Formula	Space group	Case	Theory	Remark	Result
Y2VO5	C2/c	-	GW (G0W0 from r²SCAN)	doubtful	calculated widest gap near the Fermi level 3.092 eV
HfZr3Se6Te2	P3m1	-	HSE12s	-	density of states within about 0.4 eV of the Fermi level 0.125 states/eV per atom
InAuTe₂	P2₁, No. 4	-	HSE06 hybrid DFT	-	calculated band gap 0.71 eV
SnPdY	P-62m, No. 189	Zr_Y, 16.7% Zr	r²SCAN+SOC	-	density of states within about 0.4 eV of the Fermi level 0.347 states/eV per atom
Ga₄AsSb₃	P-4m2, No. 115	neutral V_Sb (site 1 of 2), 32-atom cell, from the pure elements	PET-OMat-S (machine-learned potential)	-	defect formation energy 2.55 eV
In₂YCsCl₆	R3, No. 146	-	GW (G0W0 from PBEsol)	-	calculated widest gap near the Fermi level 4.990 eV; calculated gap between filled and empty levels 4.990 eV
kotulskite (PdTe)	P63/mmc	Na substituting for Pd, 1 in 16	HSE06 hybrid DFT	doubtful: it includes the strain energy of another functional's geometry	substitution energy 0.03 eV
NiSiSe	Pca21	(010) surface, 11.4 Å film	r²SCAN+rVV10	-	calculated smallest direct gap 0.581 eV
PtRhMo₂	Pmm2, No. 25	neutral Pt_Rh, 32-atom cell, from the pure elements	r2SCAN meta-GGA	-	defect formation energy -0.37 eV
Ni₃PdPtFe₅	Amm2, No. 38	-	BLYP	-	net moment 1.62 μB per atom
Zn₂GeTe₄(101) surface	I-42m, No. 121	16.0 Å film	PET-OMAD-S (machine-learned potential)	-	surface energy 0.28 J/m²
hexagonal zirconium monoxide	-	B_O, 1 in 18	HSE06 hybrid DFT	-	substitution energy 5.91 eV
SrZn2Al6	P4/mmm	-	AM05	doubtful	density of states within about 0.4 eV of the Fermi level 0.416 states/eV per atom
Zn₃AgTi₁₂	P4/mmm, No. 123	Li_Zn (site 1 of 2), 1 in 6	HSE06 hybrid DFT	-	substitution energy 1.84 eV
AuCoHf₂(100) surface	P2₁/m, No. 11	10.0 Å film	MS-PBEl	-	density of states within about 0.2 eV of the Fermi level 0.886 states/eV per atom
MnFeCo2	I-4m2	neutral Mn vacancy, 32-atom cell	HSE12	-	largest spin moment on one atom 3.745 μB
Ag₅Pt₃	P4/mmm, No. 123	-	PET-OMAD-S (machine-learned potential)	-	energy of formation 0.01 eV per atom
Rh₃Y₂Mg(10-10) surface	P-3m1, No. 164	12.1 Å film	DFT (PBEsol)	-	work function 3.60 eV
WNbTa₂C₃(11-20) surface	R3m, No. 160	6.2 Å film	DFT (PBEsol)	-	density of states within about 0.2 eV of the Fermi level 0.605 states/eV per atom
ZnHf₂Si(110) surface	P2₁/m, No. 11	8.9 Å film	r²SCAN+SOC	-	work function 4.02 eV
CuNiNb₆(100) surface	I4/mmm, No. 139	9.3 Å film	r2SCAN meta-GGA	-	density of states within about 0.2 eV of the Fermi level 0.979 states/eV per atom
Pd₉HfSc₂	P4/mmm, No. 123	neutral V_Pd (site 3 of 4), 24-atom cell, from the pure elements	PET-OMat-S (machine-learned potential)	-	defect formation energy 1.92 eV
Al₈Ni	I4/mmm, No. 139	Sn_Al (next to 11 Al and 1 Ni), 1 in 24	revTPSS	doubtful: it includes the strain energy of another functional's geometry	substitution energy 0.63 eV
SrCa2Au	P4mm	neutral Au-on-Ca antisite (next to 4 Au, 8 Ca and 1 Sr), 32-atom cell	DFT (PBEsol)	-	mean outward shift of the defect site's first shell of neighbours -0.077 Å
Mn₂Ge	P6₃/mmc, No. 194	Zn_Ge, 1 in 12	PBEsol+DMFT	-	largest lasting moment of a d shell in the paramagnet 3.293 μB; largest instantaneous moment of a d shell 3.501 μB
GaZn₂LiO₄	I-42m, No. 121	neutral Li_Zn, 32-atom cell	DFT (PBEsol)	doubtful: the moment doesn't fit the electron count, so bands are partly filled on this k-mesh	net spin moment of the cell 0.502 μB; largest spin moment on one atom 0.050 μB
AlInS₂(010) surface	Ima2, No. 46	9.0 Å film	r2SCAN meta-GGA	-	electron affinity 3.13 eV
Ni₄Pt₃Co₂Fe₃	Pm, No. 6	neutral V_Ni (next to 3 Co, 4 Fe, 3 Ni and 2 Pt), 24-atom cell	HSE06 hybrid DFT	-	density of states within about 0.4 eV of the Fermi level 0.280 states/eV per atom; spin polarisation near the Fermi level -26.72 %; largest spin moment on one atom 3.518 μB
SnCo₃Ta₂	-	(10-10) thin film, about 13 Å thick (on the ordered crystal's own axes), with Ni for the outermost Co	r2SCAN meta-GGA	-	work function 4.52 eV
Sn₃TiS₇Se	R3m, No. 160	Cl_S (site 3 of 3), 1 in 14	HSE06 hybrid DFT	-	calculated widest gap near the Fermi level 1.157 eV; calculated gap between filled and empty levels 0.000 eV
TaCo2Ni	P4/mmm	neutral Ta vacancy, 32-atom cell	r2SCAN meta-GGA	-	mean outward shift of the defect site's first shell of neighbours -0.056 Å; largest shift of a host atom 0.076 Å
Ru2CuAl3	-	(010) film, about 12 Å thick ({110} on the underlying cubic axes), with Co for the outermost Ru	DFT (PBEsol)	-	density of states within about 0.2 eV of the Fermi level 0.488 states/eV per atom; spin polarisation near the Fermi level -2.45 %; largest spin moment on one atom 0.462 μB